* Pt3I8 (P41212): rev-vdW-DF2 energy of a P43212 structure above this one 0.000 eV/atom
* gas-phase reaction SiMe3(hfac) → SiMe3 + hfac, hfac: hexafluoroacetylacetonato: a collision-limit estimate on ωB97M-V//PBE0-D3(BJ) (remark: not checked against measurements) log10 of an upper bound on the high-pressure rate constant in s⁻¹ (200 °C) -30.1, log10 of an upper bound on the high-pressure rate constant in s⁻¹ (300 °C) -21.3, log10 of an upper bound on the high-pressure rate constant in s⁻¹ (400 °C) -15.1
* gaseous InCl(dmp), name: chloro(3-dimethylaminopropyl)indium: ωB97M-V//ωB97X-D3(BJ) (remark: not checked against measurements) adiabatic electron affinity 1.67 eV
* amorphous 4:1:1 indium-gallium-zinc oxide, H atom (of a hydroxyl; nearest O at 0.978 and 1.87 Å; its O has In at 2.12 Å (which has 6 O), In at 2.12 Å (5 O), In at 2.38 Å (6 O)) at interstitial H (charge +1; as a hydroxyl; nearest metals In at 2.3 Å, In at 2.6 Å, Zn at 2.6 Å, In at 2.6 Å and In at 2.8 Å): r2SCAN meta-GGA (remark: such values missed their lab check, which had only other elements; a learned potential made the glass) quadrupole coupling C_Q of ²H 0.255 MHz, field-gradient asymmetry η 0.07
* breakdown of CH<sub>3</sub>CO already adsorbed on molybdenum (321) into CH<sub>3</sub>* and CO*: optB88-vdW//rev-vdW-DF2 (remark: not checked against measurements) reaction energy (each species adsorbed separately) -0.37 eV
* bixbyite In<sub>2</sub>O<sub>3</sub> (Ia-3), defect pair of an O interstitial and an O interstitial, charge -2, atom: O with 1 O at 1.50 Å and 2 In at 2.09 to 2.14 Å, part of the defect: HSE06 ΔSCF on r2SCAN geometries (remark: such values missed their lab check) core-level O 1s binding-energy shift (relative to the perfect crystal) 1.12 eV
* reaction Ti(N(CH3)2)2Cl2* + H* → Ti(N(CH3)2)2Cl* + HCl* on Al-terminated Al3Ti(110): harmonic transition-state theory on optB88-vdW//rev-vdW-DF2 (remark: the same calculation in rev-vdW-DF2 missed its lab check on barriers) log10 of the forward rate constant in s⁻¹ (200 °C, per site at unit coverages) -6.4, log10 of the forward rate constant in s⁻¹ (300 °C, per site at unit coverages) -2.9, log10 of the forward rate constant in s⁻¹ (400 °C, per site at unit coverages) -0.4, log10 of the backward rate constant in s⁻¹ (300 °C, per site at unit coverages) 6.8
* gas-phase reaction BEtCl2 → BEtCl + Cl: PBE0-D3(BJ) (remark: not checked against measurements) bond dissociation enthalpy at 298 K 501.9 kJ/mol, reaction entropy at 298 K and 1 bar 141 J/(mol K)
* hexagonal La<sub>2</sub>O<sub>3</sub> (P-3m1), Zn dopant on a La site, N↑ − N↓ equivalent to 1 μB at q = -2 and 0 μB at q = -3: HSE06 + one-dimensional multiphonon theory (remark: one charge is never the lowest (negative U); other routes probably dominate; such values missed their lab check badly, and real capture can be far faster) direct multiphonon capture cross-section at 300 K (electron capture at charge -2) 2.1e-20 cm², direct multiphonon capture cross-section at 150 K (electron capture at charge -2) 3.2e-21 cm², direct multiphonon capture cross-section at 450 K (electron capture at charge -2) 4.8e-20 cm², direct multiphonon capture coefficient at 300 K (electron capture at charge -2) 2.4e-13 cm³/s, activation energy of the capture cross-section near 300 K (electron capture at charge -2) 0.06 eV
* RuH<sub>2</sub>(PF<sub>3</sub>) on the Ru/Si-terminated CsCl-type RuSi(110) surface: optB88-vdW//rev-vdW-DF2 (remark: the same calculation in rev-vdW-DF2 missed its lab check) formation energy (against Ru(s), HF(g), PH3(g) and H2(g)) -2.49 eV
* polar orthorhombic (Pca21) ZrO2 with Gd on 3.12% of the cation sites, Sc on 3.12% of the cation sites and compensating vacancies on 1.56% of the O sites, stress-free, one quasi-random Zr30GdScO63 cell, uniform polarization reversal with the polar and spacer layers swapping roles: r2SCAN+rVV10 (remark: 4f levels left out) volume per cation site (at the transition state) 34.19 Å³, calculated band gap (at the transition state) 4.09 eV
* amorphous Al2O3 between W(110) electrodes with 6.2 more O per nm², O atom (bonded to 1 Al at 1.80 Å and 2 W at 2.04 to 2.05 Å; 1.7 Å into the amorphous Al2O3 from the electrode's outer plane) in a stack: r2SCAN meta-GGA (remark: one small model of the interface; the stack has a lower, rebuilt form) Bader charge of O (ground state) -1.37 e, gain of electrons on the atom with a core hole (in the bands within about 1 eV of the Fermi level) -0.01
* AlN(0001), with OH on three in four of the top Al atoms and H2O on the rest, band of the bend of OH bonded to Al (mixed with the Al-O stretch of OH bonded to Al; torsion of OH2 bonded to Al; the lower in wavenumber of 2 such; 7 modes per cell), 1.0 nm² cell: r2SCAN+rVV10 (remark: the slab has an unscreened polarization field; noisy force constants) harmonic wavenumber of the band's lowest mode 781 cm-1, harmonic wavenumber of the band's highest mode 844 cm-1, harmonic wavenumber (as seen by a field normal to the surface) 791 cm-1, harmonic wavenumber (as seen by a field parallel to the surface) 810 cm-1
* Rh at an Ti site in a-TiN, site-averaged: RPBE on r2SCAN geometries (remark: not checked against measurements; a learned potential made the glass) substitution energy (against bulk Rh and bulk Ti) 2.70 eV
* Si<sub>0.75</sub>Ge<sub>0.25</sub>(001) 2×1 surface with spectator H adatoms away from the reaction site, its in-plane lattice fixed to that of Si (−1.0% strain), reaction SiH2Cl2(g) → SiH2Cl* + Cl* (dissociative adsorption; SiH2Cl goes to the Ge atom and Cl to the Si atom) at the two atoms of one dimer (bare Si and bare Ge), A = 2.36 nm² per surface cell: rev-vdW-DF2//r2SCAN+rVV10 (remark: r2SCAN+rVV10 missed its lab check on barriers; a barrierless path may exist; one random arrangement of the alloy) activation barrier (from the adsorbed state) 0.20 eV, transition-state energy (relative to the separated reactants) -0.18 eV, reverse barrier 1.69 eV, overall barrier (largest rise from any state to a later one) 0.20 eV
* wurtzite CdSe (P6<sub>3</sub>mc), Mg dopant on a Cd site, μ<sub>i</sub> = μ<sub>i</sub>(pure element) for every species: r2SCAN+rVV10 with HSE06 band edges (remark: not checked against measurements) formation energy with Fermi level in mid gap -1.43 eV, most stable charge with Fermi level in mid gap 0.00 e